r2SCAN ΔSCF with a full core hole predicts that the H2N–Si–Si–CH3 surface dimer under +0.5% strain has a N 1s shift of 0.03 eV, a Si 2p shift of the left atom of 0.56 eV and a Si 2p shift of the right atom of 0.24 eV. r2SCAN+rVV10 predicts that ZrTbSb [I4/mmm, no. 139] has a density of 8.17 g/cm³, an energy above competing phases of -18 meV/atom and a states at Fermi level of 0.93 per eV per atom. B3LYP-D3(BJ) predicts that TMSOMe at 150 °C has a saddle energy on oxide of 1.00 eV and a reaction energy on oxide of -0.32 eV. HSE06+D3 predicts that AlBe2CuTe4 [I-4, no. 82] has a calculated least direct gap of 2.30 eV, a density of 5.44 g/cm³ and an energy above competing phases of 12 meV/atom. DFT (PBE) predicts that BiPdAcTe [P4/nmm, no. 129] has a volume of 28.6 Å³/atom. rev-vdW-DF2 gives TaS3 [P2_1/m, no. 11] a calculated band gap of 0.00 eV. As measured, TaS3 (orthorhombic, C2221) has a band gap of 0.14 eV (Peierls (CDW) gap 2Δ, below the Peierls transition, resistivity). r2SCAN meta-GGA gives a H interstitial defect (H(i)) in Al4CoNd [Pmma, no. 51] (remark: 4f moments left out) a binding energy of one added H atom of -0.29 eV, a volume that one added H atom takes up of 2.3 Å³ and a change of the cell's net moment with one H atom added of 0.00 μB. r2SCAN, against HSE06's band edges gives Zr on Ta's site in IrTaO4 [I41md] a defect's acceptor level, above the valence-band top of 0.27 eV and a defect's deepest level, from the nearer band edge of 0.27 eV. Our DFT code (PBEsol) predicts that Si: the Si(001) surface with 1 C, 1 O and 1 H added, structure 54d61c has an energy from the start of 0.33 eV. r2SCAN+rVV10 predicts that Cd3I2 [P-3m1, no. 164] has a density of 5.26 g/cm³, an energy above competing phases of 207 meV/atom and a cohesive energy of 1.60 eV/atom. r2SCAN meta-GGA predicts that the (100) ZnMg3O4 surface [Pm-3m, no. 221] has a surface energy of 1.02 J/m2. VASP (PBEsol with hybrid band edges) gives 4H-SiC grown at T = 1800 °C with anion share 1 and doped with Al to 10^20.4 cm^-3 a log10 of the holes per cm³ of 17.83, a log10 of the compensating charge per cm³ of 18.71 and a supersaturation of 0.388 eV. r2SCAN meta-GGA predicts that LiCo2Ge [Fm-3m] has a largest atomic moment of 0.60 μB, a magnetisation of 0.00 T, a size of the spin polarisation at Fermi level of 0.0 % and a lead of parallel spins over the best other order of -6 meV per magnetic atom. r2SCAN meta-GGA predicts that the (10-10) Al3Mo2Zr3B surface [P6_3/mcm, no. 193] has a work function of 4.84 eV. r2SCAN meta-GGA predicts that AlBO3 [C2/c, no. 15] has a net magnetic moment of 0.00 μB/atom. r2SCAN meta-GGA gives Tb2Al3C3H2 [P63/mmc] (remark: 4f moments left out) a net magnetic moment of 0.00 μB/atom. r2SCAN meta-GGA gives ScNbO4 [I41md] a volume of 11.9 Å³/atom. r2SCAN+rVV10 gives the (001) HgNaCl3 surface [Pnma, no. 62] a semilocal ionisation energy of 7.13 eV and a semilocal electron affinity of 3.96 eV. DFT (PBE) gives the (211) AuK2 surface [I4/mcm, no. 140] a work function of 2.26 eV. r2SCAN meta-GGA gives a H interstitial defect (H(i)) in Si4BC4P [R3m, no. 160] a binding energy of one added H atom of -1.89 eV, a volume that one added H atom takes up of 5.6 Å³ and a change of the cell's net moment with one H atom added of 1 μB. band alignment in G0W0 (on r2SCAN's bands) gives the (001) surface of AgGaP2S6 [C2] an ionisation energy by G0W0 of 6.67 eV and an electron affinity by G0W0 at the most stable face of 4.67 eV. r2SCAN meta-GGA gives the (001) Sn2Cu6Ba3Sb4 surface [I4/mmm, no. 139] a work function of 2.34 eV. Our DFT code (PBE) gives the type-A NiSi2/Si interface with 1/3 ML of In in plane 2 and a doping concentration of 2.5 × 10²⁰ cm⁻³ an electron barrier of 0.547 eV, a work of separation of 2.28 J/m², a Fermi level's depth in the slab's own bands of 0.00 eV and a log10 of the p-type contact resistivity of -9.07 Ω cm². r2SCAN meta-GGA gives CuSbF6 [R-3, no. 148] a net magnetic moment of 0.00 μB/atom.